Simulation summary

crystal & space group & case & method & result \\
\hline
Sr₅Ce₂O₈ & Cmcm & - & DFT (r2SCAN) & modulus of rigidity 34 GPa; Young's modulus E 91 GPa \\
Rb₃Mg₂ZnAs₃ & Cmme & - & HSE06+D3 & ΔH_f -0.73 eV atom⁻¹ \\
Ag₃Au₆Zn(113̄) slab & P2₁/m & - & DFT (r2SCAN) & γ_surf 0.88 J/m² \\
LiHg₂InS₄ & I4̄ & - & G0W0 with spin-orbit coupling & calculated band gap 2.05 eV \\
ThPdSiO & P4/nmm & - & DFT (PBEsol) & average volume per atom 16.7 Å³ per atom \\
Zr29Si8C8N30 & P-3m1 & - & DFT (r2SCAN) & bulk modulus B_0 250 GPa \\
ZnZrF₆ (zinc fluorozirconate) & R3̄ & - & DFT (r2SCAN) & D_calc 3.83 g/cm^3; energy relative to competing phases 15 meV atom⁻¹; cohesive energy 5.04 eV atom⁻¹ \\
CsAlMo₂O₈ (caesium aluminium molybdate) & P3̄m1 & (0001)-oriented surface & band alignment in G0W0 (on r²SCAN's bands) & ionisation energy of the most stable surface (G₀W₀) 7.55 eV; one-shot GW electron affinity at the most stable facet 0.72 eV \\